[HSE06 ΔSCF] SiO₂ film on the Si(001) substrate in model 4, Si atom (bonded to 3 Si at 2.33 to 2.36 Å; 0.0 Å from the defect's centre; 1.1 Å into the Si from the interface) at a Si dangling bond (backed by three Si, a centre of the Pb family) (charge -1; 1.1 Å into the Si from the interface) in a stack (remark: atoms' shifts narrowly missed their lab check; one small model of the interface; the frozen core made Si's shifts 12% too large in test molecules): XPS binding-energy shift of Si 2p from the same atom's defect-free value = -1.66 eV
[HSE06 on r2SCAN+rVV10 geometries] monoclinic (P21/c) Hf0.5Zr0.5O2 with Ca on 6.25% of the cation sites and compensating vacancies on 3.12% of the O sites, clamped to the polar phase's (001) plane at +2% biaxial strain, in its own lowest orientation, one quasi-random Hf15Zr15Ca2O62 cell (remark: not checked against measurements): theoretical electronic band gap (counting any defect levels) = 5.31 eV
[scalar-relativistic r2SCAN] an isolated pair of neutral Li and Zn atoms, lowest electronic state found, positive if the Zn end is positive: dipole moment μ at an interatomic distance of 1.3 Å = -2.63 D, dipole moment μ at an interatomic distance of 1.4 Å = -2.59 D, dipole moment μ at an interatomic distance of 1.5 Å = -2.57 D, dipole moment μ at an interatomic distance of 1.6 Å = -2.58 D, dipole moment μ at an interatomic distance of 1.8 Å = -2.66 D, dipole moment μ at an interatomic distance of 2 Å = -0.32 D
[B2GP-PLYP-D3(BJ)//ωB97X-D3(BJ)] gaseous Rh(OH)⁺, quartet, cation of: hydroxorhodium (remark: the doublet is spin-contaminated, so the true gap may differ much; a ground state's spin is unsure): E_elec(S = 1/2) − E_elec(S = 3/2) = 0.08 eV
[PBEsol ΔSCF on r2SCAN+rVV10 geometries] amorphous Al2O3 with 7.2 F per nm², In atom (in C2H6In; bonded to 2 C, and to 2 F of the surface) of reacted InMe3 (split into C2H6In (on F) and CH3 (on Al)), coverage 0.90 per nm² (remark: not checked against measurements; one small patch, and a learned potential made the glass; the surface is metastable, as it has a lower form; other products may be lower): In 3d5/2 CLS w.r.t. In bound to 3 C in gaseous Me3In = 1.78 eV
[ωB97M-V/SMD//B3LYP-D4] second intermediate in the aqueous cleavage of the Si-O bond of Si(OSiH3)2(CH3)-OSiH3 (a cluster model of a low-k organosilicate) by HF with acetic acid, 3 further explicit waters, etchant at 1 mol/L, its parts already together, associative path; at this point: adduct: WBI of the Si–O bond to the leaving group = 0.32, IAO-derived charge of the silicon center = 1.81 e, IAO charge q(O) of the leaving atom = -0.85 e, Wiberg bond order (WBO) of the new silicon–fluorine bond = 0.47
[r2SCAN+rVV10 on rev-vdW-DF2 geometries] low-cristobalite SiO₂(101) with single (non-geminal) silanols at an areal density of 4.9 nm⁻², ordered monolayer of the silanetriol C2H8O3Si (O-H* + R-Si(OH)3 → O-Si(OH)2R* + H2O, R = ethyl), molecular coverage 2.45 nm⁻², 1 per periodic cell (remark: not checked against measurements; the silanes aren't cross-linked): reaction energy per molecule relative to the uncoated surface and gas-phase molecules (negative = favorable) = -0.98 eV
[LAK on r2SCAN geometries] a-In–Ga–Zn–O with cation ratio In:Ga:Zn = 2:1:2, In atom (bonded to 5 O at 2.07 to 2.13 Å), defect-free, melt-quenched sample 4 (remark: such values missed their lab check, which had only other elements; a learned potential made the glass): ¹¹⁵In quadrupolar coupling constant C_Q = 205 MHz
[rev-vdW-DF2] AlH₃Cl/Ir(111) adsorption system (remark: a bond is so stretched that an adsorbate may be little more than its pieces): q_ads (Bader) = 0.91 e, ΔWF on adsorption, 1.03 nm² per adsorbate = -0.03 eV, ω_max of the adsorbate (harmonic) = 2000 cm-1
[transition-state theory on optB88-vdW//r2SCAN+rVV10] clean ruthenium (0001) surface, reaction HfCp(NMe2)3 → C11H22HfN3* + H* (by C-H scission; HfCp(NMe2)3 = (cyclopentadienyl)tris(dimethylamido)hafnium) at a full inhibitor layer of hexanethiol (bound by HexSH → C6H13S* + ½ H2; 5.7 per nm²), at a gas pressure of 10 Pa, in a 1.57 nm² simulation cell (remark: not checked against measurements; from a constrained structure, not a true saddle; the final products' energy is unknown; the inhibitors move aside, over an unknown barrier; with estimated vibrations): log₁₀ of the net reaction rate per surface site (s⁻¹) at 150 °C, side reactions ignored = -94.4, log₁₀ of the net reaction rate per surface site (s⁻¹) at 250 °C, side reactions ignored = -77.7, log₁₀ of the net reaction rate per surface site (s⁻¹) at 350 °C, side reactions ignored = -66.3
[rev-vdW-DF2] adsorbed cyclo-CCCH₂CH₂CCHCHCH₂ on the (211) surface of rhodium: nearest surface Rh distance from adsorbate C = 2.02 Å, maximum C-C bond length within the adsorbate = 1.57 Å
[r2SCAN+rVV10] amorphous Si3N4, reaction Si-N + H2 → Si-H + H-N of one molecule with one Si-N bond, at one 1.75 Å bond picked as typical, with the attacked Si bonded to 4 N, and the leaving N to 3 Si at angles of 113° and 123° to the bond (remark: not checked against measurements; a learned potential made the glass): encounter complex energy relative to the infinitely separated molecule and glass = 0.96 eV
[RPBE//rev-vdW-DF2] overall reaction TaF₅ (g) + 5 AlI₃ (g) → Ta (s) + 5 AlFI₂ (g) + 5/2 I2 (g) (remark: this method missed its lab check, putting depositions too far uphill): reaction energy (electronic) = 4.06 eV, ΔG at 200 °C with each gas at 1 bar = 2.93 eV, ΔG at 300 °C with each gas at 1 bar = 2.70 eV, ΔG at 400 °C with each gas at 1 bar = 2.48 eV
[r²SCAN] a-Ga-Zn-O (cation ratio Ga:Zn = 2:1), Zn atom (bonded to 4 O at 1.91 to 2.09 Å), defect-free, melt-quenched sample 1 (remark: such values missed their lab check; a learned potential made the glass): QCC C_Q for Zn-67 = 27.2 MHz, asymmetry parameter of the nuclear quadrupole interaction = 0.34
[transition-state theory on r2SCAN+rVV10] amorphous InGaZnO4 with 6.9 OH per nm², reaction O-SiH2(NHtBu)* + H2O → O-SiH2(OH)* + tBuNH2 (co-reactant's ligand exchange; following O-H* + SiH2(NHtBu)2 → O-SiH2(NHtBu)* + tBuNH2; the grafted Si is bonded to one O of the surface), 1.16 nm² cell (remark: this method missed its lab check on barriers; one patch of a glass that a learned potential made): log10 of the surface reaction rate constant in s⁻¹, starting from the adsorbed state, at 300 °C = 8.7, log10 of the surface reaction rate constant in s⁻¹, starting from the adsorbed state, at 400 °C = 9.3
[ωB97X-D3(BJ)] gas-phase oxidative addition Pt(CH3)2(cod) + SiH2Cl2 → PtH(SiHCl2)(CH3)2(cod), cod: 1,5-cyclooctadiene: singlet TS entropy relative to isolated reactants (T = 298 K, p = 1 bar) = -191.4 J/(mol K), vibrational zero-point component of Δ‡H on the singlet PES referenced to the separated reactants = 6.4 kJ/mol
[PBE0-D3(BJ)/SMD//B3LYP-D4] the aqueous cleavage of the Si-N bond of SiH2(NH2)-NHSiH3 (a cluster model of hydrogen-rich nitride or polysilazane) by H3PO4, 3 further explicit waters, etchant at 1 mol/L, associative path (remark: this method missed its lab check; probably overstates the barrier, as another protonated group would leave first; ωB97M-V's Si-N barriers are far below those from measured etch rates): effective activation Gibbs energy at 25 °C (maximum rise above the lowest preceding minimum, reactants included) = 32.6 kJ/mol, log10 of the Eyring rate constant per bond (s⁻¹) at 25 °C and 1 M etchant = 7.1
[HSE06-D3(BJ)//r2SCAN+rVV10] bulk PbF2 (Fm-3m), etch reaction PbF2(s) + Hhfac(g) → PbF(hfac)(g) + HF(g) (remark: only r2SCAN+rVV10 has a lab check's verdict): overall reaction energy, normalized per atom removed = 1.96 eV
[HSE06-D3(BJ)//r2SCAN+rVV10] amorphous Ta2O5 with 4.7 OH per nm², reaction O-H* + Ru(EtCp)2 → O-Ru(EtCp)* + EtCpH (Ru(EtCp)2 = bis(ethylcyclopentadienyl)ruthenium) at a full inhibitor layer of (dimethylamino)trimethylsilane (bound by SiMe3(NMe2) + H* → SiC3H9* + C2H7N; 3.9 per nm²), 1.27 nm² cell (remark: not checked against measurements; from a constrained structure, not a true saddle; one patch of a glass that a learned potential made; the slab has a lower form): TS energy relative to separated reactants = 6.32 eV, shift of the transition-state energy by the inhibitor, inhibited less uninhibited surface, each at its best site = 6.22 eV
[RPBE//rev-vdW-DF2] *CH₃CH(CH₃)NCCH₂ → *CH₃C(CH₃)NCCH₂ + *H on NiSi₂(111) (Si-terminated) (remark: not checked against measurements): surface reaction energy ΔE, each adsorbate in its own cell = 0.49 eV
[binary-encounter-Bethe (BEB) theory on Hartree-Fock orbitals with an ωB97M-V threshold] gaseous GaH3(NMe3), name: trihydrido(trimethylamine)gallium (remark: not checked against measurements): total electron-impact ionization cross section at 10 eV = 0.0680 Å², total electron-impact ionization cross section at 12 eV = 0.812 Å², total electron-impact ionization cross section at 15 eV = 2.05 Å², total electron-impact ionization cross section at 20 eV = 5.07 Å², total electron-impact ionization cross section at 30 eV = 9.67 Å², total electron-impact ionization cross section at 50 eV = 13.5 Å²
[r2SCAN with semicore states] a-In–Ga–Zn–O with cation ratio In:Ga:Zn = 2:2:1, In atom (bonded to 6 O at 2.12 to 2.61 Å), defect-free, melt-quenched sample 1 (remark: such values missed their lab check, which had only other elements; a learned potential made the glass): ¹¹⁵In quadrupolar coupling constant C_Q = 354 MHz
[B2GP-PLYP-D3(BJ)//ωB97X-D3(BJ)] gas-phase dissociative ionization e⁻ + Sn(OMe)3 → Sn(OMe)2 + OCH3⁺ (rearranged) + 2 e⁻ (remark: not checked against measurements): Eth (thermochemical, 0 K) = 8.32 eV
[r2SCAN with a full core hole] a-In–Ga–Zn–O with cation ratio In:Ga:Zn = 4:1:1, O atom (neighbours In at 2.03 Å (which has 4 O), In at 2.14 Å (4 O), In at 2.17 Å (6 O); 2.0 Å from the defect) at an O vacancy (charge +2; the missing O was bonded to 4 In; nearest metals In at 2.2 Å, In at 2.2 Å, In at 2.7 Å, In at 3.4 Å and In at 3.7 Å), broadening = 1 eV, energy calibrated to expt. ZnO peak (remark: such values missed their lab check; a learned potential made the glass; includes a lasting rearrangement of the glass): O K-edge absorption onset at a cross section of 0.25 Mb = 531.11 eV, centre of gravity of the oxygen K-edge X-ray absorption spectrum over 528–548 eV = 538.00 eV, location of the 1st of 2 maxima in the O K-edge absorption cross-section = 533.0 eV, photon energy of O K-edge absorption peak 2 of 2 = 540.4 eV
[transition-state theory on ωB97M-V//r2SCAN+rVV10] otherwise H-covered Si(001)-2×1, reaction Si3H8(g) → SiH(SiH3)2* + H* (dissociative adsorption) at the two atoms of one dimer (bare Ge and bare Ge), 2.36 nm² cell (remark: r2SCAN+rVV10 missed its lab check on barriers): log10 of the number of barrier crossings per second per free site from the gas at 1 Torr, 400 °C = 0.3, log10 of the number of barrier crossings per second per free site from the gas at 1 Torr, 600 °C = 0.4, log10 of the number of barrier crossings per second per free site from the gas at 1 Torr, 800 °C = 0.6, log10 of the number of barrier crossings per second per free site from the gas at 1 Torr, 1000 °C = 0.7, log10 of the surface reaction rate constant in s⁻¹, starting from the adsorbed state, at 400 °C = 7.4, log10 of the surface reaction rate constant in s⁻¹, starting from the adsorbed state, at 600 °C = 8.5
[B3LYP-D4/C-PCM] third transition state in the aqueous cleavage of the Si-O bond of Si(OSiH3)(OH)2-OSiH3 (a cluster model of SiO2) by acid hydrolysis with H3O⁺, 3 further explicit waters, etchant at 1 mol/L, associative path; at this point: Si-O breaks and H transfer: Si-O bond distance (bond to the leaving group) = 1.970 Å, modulus of the imaginary frequency ωi = 465 cm-1
[RPBE//rev-vdW-DF2] step in which adsorbed SiH₄ and adsorbed I react to give adsorbed SiH₃ and adsorbed HI on Mo(111) (remark: not checked against measurements): surface reaction energy ΔE, each adsorbate in its own cell = 0.77 eV
[r2SCAN+rVV10] one Fe atom on free-standing monolayer 1T-PtS2 with one S vacancy in the upper face, where it lands from below (remark: this method missed its lab check): signed height from the midplane of the layer, positive above = -2.14 Å
[B2GP-PLYP-D3(BJ)//ωB97X-D3(BJ)] appearance of Cl⁺ from gaseous TiCl₄(PH₃) under electron impact (co-products: TiCl₃(PH₃) + 2 e⁻) (remark: not checked against measurements): Eth (thermochemical, 0 K) = 16.37 eV
[HISS] interstitial O₂ molecule in a-InGaZnO of composition In:Ga:Zn = 2:1:1 (remark: a learned potential made the glass; not checked against measurements, and a related check on crystals missed): standard deviation over sites beside voids of the effective correlation energy U = 0.47 eV
[r²SCAN] a-In-Ga-O (cation ratio In:Ga = 2:1), O atom (bonded to 3 In; 2.82 Å from the defect) at interstitial H (charge -1; as a hydroxyl; nearest metals Ga at 2.4 Å, In at 2.7 Å, In at 2.8 Å, In at 2.8 Å and In at 3.2 Å) (remark: such values missed their lab check; a learned potential made the glass; it may ionize in a larger cell; metals trap two of the electrons, and in HSE06 such forms are almost never as stable as charge +1): ¹⁷O quadrupolar coupling constant C_Q = 3.34 MHz, asymmetry parameter of the nuclear quadrupole interaction = 0.31
[binary-encounter-Bethe (BEB) theory on Hartree-Fock orbitals with an ωB97M-V threshold] gaseous WO(NMe2)2, name: bis(dimethylamido)oxotungsten (remark: not checked against measurements; Hartree-Fock's electronic state may differ from DFT's): k_ion (Maxwellian electrons, kBT = 2 eV) = 1.5e-15 m³/s, k_ion (Maxwellian electrons, kBT = 3 eV) = 7.3e-15 m³/s, k_ion (Maxwellian electrons, kBT = 5 eV) = 3.4e-14 m³/s, k_ion (Maxwellian electrons, kBT = 10 eV) = 1.5e-13 m³/s